Calculated properties

crystal	symmetry	case	method	VBM depth below vacuum [eV]
Na₂KP(010)	Pmmn, No. 59	9.6 Å film	PBEsol	2.64